{"formula": "HfS2 (hafnium(IV) sulfide)", "sg": "R-3m, no. 166", "case": "Zr_Hf, in the growth that favours it most", "xc": "r2SCAN+rVV10 with HSE06 band edges", "defect formation energy at mid-gap [eV]": 0.11}